DFT results

Within DFT-r2SCAN, C(i) in monoclinic hafnium oxide (charge +4, C1 symmetry, local vibrational mode: the 3rd highest of 4) (remark: the structure may be metastable in r2SCAN) is found to have a KE(defect C)/KE(mode) of 0.74, a fraction of the mode's kinetic energy on one O atom 1.40 Å from the defect C atom of 0.11, a mode kinetic energy fraction on O at 1.39 Å from the defect C atom (higher value of 2 such neighbors) of 0.06 and a KE(O)/KE(mode) for O at 1.39 Å from defect C (lower ratio of 2 such atoms) of 0.03.
Within DFT-r2SCAN, interstitial N next to interstitial N in diamond cubic Si (Fd-3m) (charge 0, C2h symmetry, local vibrational mode: the 7th highest of 8, mostly of atoms other than the defect's N and N) is found to have a squared amplitude of the normalized mass-weighted eigenvector on a Si atom 1.73 Å from the defect N, largest of 4 such values of 0.25, a fraction of the mode's kinetic energy on a Si atom 1.73 Å from the defect's N atom (2nd largest fraction among 4 such atoms) of 0.24, a squared amplitude of the normalised mass-weighted eigenvector on a nearby Si atom (highest value among 4 such atoms) of 0.09, a mode kinetic energy fraction on the 2nd-largest contributor of 4 nearby Si atoms of 0.09, a fractional contribution of a nearby silicon atom to the kinetic energy of the mode (3rd highest of 4 such contributions) of 0.06 and a modal KE fraction (nearby Si, 4th highest value of 4) of 0.06.
Within DFT-r2SCAN, C on Si's site next to interstitial C in 4H-SiC (P63mc) (4H polytype, charge +1, Cs symmetry, local vibrational mode: the 5th highest of 7, mostly of atoms other than the defect's C and C, in a phonon gap) is found to have a proportion of the vibrational mode's kinetic energy localised on the carbon neighbour with the greater share among the 2 at 1.48 Å from the defect's carbon of 0.16, a proportion of the vibrational mode's kinetic energy localised on the carbon neighbour with the greater share among the 2 at 1.52 Å from the defect's carbon of 0.14, a fraction of the mode's kinetic energy on a C atom 1.52 Å from the defect C (smaller fraction of 2 such atoms) of 0.12 and a fraction of the mode's kinetic energy on a C atom 1.48 Å from the defect C (smaller fraction of 2 such atoms) of 0.09.
As(Si)–H(i) in low quartz (silica) (charge 0, C1 symmetry, local vibrational mode: the 3rd highest of 4, in a phonon gap) was studied in DFT-r2SCAN, where its normalised kinetic energy distribution (KED) weight of the O atom contributing more to the mode out of 2 nearby equals 0.26, its KE(defect H)/KE(mode) equals 0.25, its normalised kinetic energy distribution (KED) weight of the Si atom contributing more to the mode out of 2 nearby equals 0.15, its fraction of the mode's kinetic energy on one O atom 0.97 Å from the defect H atom equals 0.12, its modal KE fraction (nearby Si, lower value of 2) equals 0.07 and its modal KE fraction (nearby O, lower value of 2) equals 0.04.
C(Al)–C(O) in sapphire (alumina) (charge +3, C1 symmetry, local vibrational mode: the 2nd highest of 4, mainly a stretch of O-C) was studied in DFT-r2SCAN (remark: the structure may be metastable in r2SCAN), where its fraction of the mode's kinetic energy on the defect C atom that is closer to its nearest O equals 0.71, its fraction of the mode's kinetic energy on one O atom 1.38 Å from the defect C atom equals 0.15, its fraction of the mode's kinetic energy on one O atom 1.42 Å from the defect C atom equals 0.02 and its inclination to the crystallographic c axis of the motion of whichever defect C is nearer to its closest O equals 82 degrees.
C(Si)–O(N) in β-silicon nitride (charge +1, Cs symmetry, local vibrational mode: the 3rd highest of 3, in a phonon gap) was studied in DFT-r2SCAN (remark: may lie within the host's longitudinal optical band), where its KE(defect C)/KE(mode) equals 0.15, its fraction of the mode's kinetic energy on a Si atom 1.65 Å from the defect's O atom equals 0.11, its fraction of the mode's kinetic energy on a Si atom 1.64 Å from the defect's O atom equals 0.11, its KE(defect O)/KE(mode) equals 0.10, its mode kinetic energy fraction on N at 1.41 Å from the defect C atom (higher value of 2 such neighbors) equals 0.06 and its KE(N)/KE(mode) for N at 1.41 Å from defect C (lower ratio of 2 such atoms) equals 0.06.
F(i) in zinc-blende Si0.5Ge0.5 (an ordered alloy, charge -1, C3v symmetry, local vibrational mode: the 2nd highest of 3, in a phonon gap) was studied in DFT-r2SCAN (remark: the cell may be too small; may depend on the cell's size and k-points), where its KE(defect F)/KE(mode) equals 0.43, its fraction of the mode's kinetic energy on a Si atom 1.85 Å from the defect's F atom equals 0.31, its kinetic energy fraction of the mode localized on a Ge atom near the defect equals 0.14 and its angle of the mode eigenvector to a ⟨111⟩ axis at the defect's fluorine atom equals 0 degrees.
C(O)–Si(Zr) in baddeleyite (zirconia) (charge +4, at a 3-fold site of O, C1 symmetry, local vibrational mode: the 2nd highest of 3, mainly a stretch of O-C) was studied in DFT-r2SCAN, where its KE(defect C)/KE(mode) equals 0.67 and its fraction of the mode's kinetic energy on one O atom 1.30 Å from the defect C atom equals 0.31.
Cu(Zn)–H(i) in zincite (zinc oxide) (charge 0, Cs symmetry, local vibrational mode: the highest of 4, mainly a stretch of O-H) was studied in DFT-r2SCAN, where its KE(defect H)/KE(mode) equals 0.94, its fraction of the mode's kinetic energy on one O atom 0.99 Å from the defect H atom equals 0.06 and its vibration angle of the defect's H atom with respect to the c-axis equals 66 degrees.
S on N's site next to interstitial N in wurtzite GaN (P63mc) (charge 0, Cs symmetry, local vibrational mode: the highest of 4, shared by the defect's N and S) was studied in DFT-r2SCAN, where its KE(defect N)/KE(mode) equals 0.68, its KE(defect S)/KE(mode) equals 0.28 and its vibration angle of the defect's N atom with respect to the c-axis equals 46 degrees.
Be(Ga)–H(i) in ZB gallium arsenide (charge 0, C3v symmetry, local vibrational mode: the 2nd highest of 4, 2-fold degenerate) was studied in DFT-r2SCAN, where its KE(defect Be)/KE(mode) equals 0.90, its KE(defect H)/KE(mode) equals 0.03, its fraction of the mode's kinetic energy on an As atom 2.23 Å from the defect's Be (largest fraction among 3 such atoms) equals 0.02, its mode kinetic energy fraction on As at 2.23 Å from the defect Be atom (2nd highest value among 3 such neighbors) equals 0.02 and its fraction of the mode's kinetic energy on an As atom 2.23 Å from the defect's Be (3rd largest fraction among 3 such atoms) equals 0.02.